DFT results

Formula & Symmetry & Functional & Result \\
\hline
Au3InBi & #11 & DFT-r2SCAN & per-atom electron population of the occupied Bi(6s) states 1.9; normalized first moment of the occupied Bi 6s projected density of states about EF -10.94 eV; per-atom electron population of the occupied Bi(6p) states 3.1; normalized first moment of the occupied Bi 6p projected density of states about EF -3.53 eV \\
Y3PdSn3Ge2 & #189 & DFT-r2SCAN & per-atom electron population of the occupied Sn(5p) states 2.6; normalized first moment of the occupied Sn 5p projected density of states about EF -3.53 eV; per-atom electron population of the occupied Ge(4s) states 1.4; normalized first moment of the occupied Ge 4s projected density of states about EF -8.73 eV; per-atom electron population of the occupied Ge(4p) states 2.9; normalized first moment of the occupied Ge 4p projected density of states about EF -3.06 eV \\
MgTaPd4 & #12 & DFT-r2SCAN & interband imaginary permittivity ε″ at 0.5 eV 72; interband imaginary permittivity ε″ at 0.75 eV 58; interband imaginary permittivity ε″ at 1 eV 37; interband imaginary permittivity ε″ at 1.25 eV 23; interband imaginary permittivity ε″ at 1.5 eV 19; interband imaginary permittivity ε″ at 2 eV 22 \\
AgGeTeSe & #99 & r2SCAN+rVV10 & unscreened free-carrier plasma energy ħω_p 4.98 eV; lowest principal unscreened plasma frequency 0.74 eV; energy of the lowest plasmon mode 1.76 eV; width of the transparency window above the plasmon 0.00 eV; solar absorptance at zero transmittance 50 %; daylight transmittance of a 10 nm film 35 % \\
Sc6Pt5In & Cmmm & DFT-r2SCAN & per-atom electron population of the occupied In(5p) states 2.7; normalized first moment of the occupied In 5p projected density of states about EF -2.84 eV \\
Cs2GaCrF6 & #225 & r2SCAN+U shifted to the HSE06 gap & direct absorption onset at α = 10 μm⁻¹ 5.17 eV; direct-transition absorption coefficient α(589 nm) 0.00 per μm; ideal solar cell efficiency for a 0.5 μm thick absorber with direct absorption only 0.0 % \\
CaCo5P3 & #63 & DFT-r2SCAN & density of states at the Fermi level 0.34 per eV per atom \\
CaMg2Cu2Sn2 & #166 & DFT-r2SCAN & interband imaginary permittivity ε″ at 3 eV 27; interband imaginary permittivity ε″ at 5 eV 5.5 \\